Calculated properties

Formula & Space group & Case & Theory & Remark & C$_{Q}$(⁹¹Zr) [MHz] & Asymmetry of the EFG tensor \\
\hline
monoclinic ZrO2 & P21/c & Cl on O's site next to a vacancy of O, charge -2, spin 1/2, on the O site with 4 Zr at a mean 2.21 Å and the O site with 3 Zr at a mean 2.09 Å, about C1 symmetry, nucleus: Zr with 6 O at 2.10 to 2.30 Å, with the most spin & HSE06 & not checked against measurements & -30.8 & 0.47 \\